Simulation summary

With r2SCAN+rVV10, we obtain for Sc:ZrO2 in the antipolar Pbca phase, 12.5 cation% Sc, with compensating V_O on 3.12% of O sites (clamped to the polar phase's (111) plane at +2% biaxial strain, in its own lowest orientation, one quasi-random Zr28Sc4O62 cell) (remark: not checked against measurements) a calculated band gap (counting any defect levels) of 4.1 eV.

With rev-vdW-DF2 with spin-orbit coupling, we obtain for a vertically stacked bilayer of PtSSe over GaS (PtSSe ordered S-Pt-Se from below) in AbbA BaC stacking (sites lettered from the bottom, anions in capitals, strained to a common lattice) (remark: not checked against measurements) a calculated band gap of 1.1 eV.

Calculations on Hf0.5Zr0.5O2, tetragonal, S.G. P42/nmc, cation sites 6.25% Sc and 6.25% P (stress-free, one quasi-random Hf14Zr14Sc2P2O64 cell) with HSE06 (remark: not checked against measurements; the tetragonal cell is distorted, and is tetragonal only on average) yield a calculated band gap (counting any defect levels) of 5.8 eV.

Calculations on α-PbO2-type TiO2 with 1 Zn for Ti and 2 Sb for Ti in 16 formula units (lowest arrangement found, stress-free, space group C2) with HSE06 on r2SCAN+rVV10 geometries (remark: not checked against measurements; the α-PbO2-type cell's phonons weren't tested) yield a calculated band gap of 3.9 eV.

With PBEsol, we obtain for the P21/c monoclinic phase of HfO2 with Y dopants on 6.25% of cation sites and P co-dopants on 6.25% (stress-free, one quasi-random Hf28Y2P2O64 cell) (remark: not checked against measurements) a calculated band gap (counting any defect levels) of 3.8 eV.

Calculations on perovskite-structured SrZrO3 with 1 vacancy on the Sr sublattice and 1 on the O sublattice per 8 f.u. (lowest arrangement found, stress-free, space group Pm) with HSE06 on r2SCAN+rVV10 geometries (remark: not checked against measurements) yield a calculated band gap of 4.5 eV.

With HSE06 on r2SCAN+rVV10 geometries, we obtain for tetragonal (P42/nmc) Hf0.5Zr0.5O2 with Gd on 12.5% of the cation sites and F on 6.25% of the anion sites (stress-free, one quasi-random Hf14Zr14Gd4O60F4 cell) (remark: not checked against measurements; 4f levels left out) a calculated band gap (counting any defect levels) of 5.7 eV.

Calculations on antipolar Pbca Hf0.5Zr0.5O2 co-doped with 6.25% La and 6.25% Gd on the cation sublattice and charge-compensated by 3.12% vacancies on the O sublattice (stress-free, one quasi-random Hf14Zr14La2Gd2O62 cell) with HSE06 on r2SCAN+rVV10 geometries (remark: not checked against measurements; 4f levels left out) yield a calculated band gap (counting any defect levels) of 5.3 eV.

With HSE06 on r2SCAN+rVV10 geometries, we obtain for P42/nmc tetragonal Hf0.75Zr0.25O2, Ga on 12.5% of cation sites, compensating O vacancies on 3.12% of O sites (stress-free, one quasi-random Hf21Zr7Ga4O62 cell) (remark: not checked against measurements; the tetragonal cell is distorted, and is tetragonal only on average) a calculated band gap (counting any defect levels) of 5.5 eV.

Calculations on wz-GaN with a cation-site Gd concentration of 33.3% ((0001) film at +1% biaxial strain, one quasi-random Ga32Gd16N48 cell, uniform polarization reversal through the layered hexagonal structure) with HSE06 on r2SCAN+rVV10 geometries (remark: 4f levels left out) yield a calculated band gap (at the transition state) of 2.4 eV.

With HSE06 on r2SCAN+rVV10 geometries, we obtain for polar o-HfO2 with 6.25% of the cations replaced by La and 1.56% of the O sites left vacant as compensation ((111) film at +1% biaxial strain, one quasi-random Hf30La2O63 cell, lowest unconstrained path found for polarization reversal in 32 formula units) a calculated band gap (at the transition state) of 5.3 eV.

Calculations on a bilayer of HfSSe (S-Hf-Se from the bottom) on HfSSe (Se-Hf-S from the bottom) in AcB CbA stacking (sites lettered from the bottom, anions in capitals) with LDA (remark: not checked against measurements) yield a calculated band gap of 0.3 eV.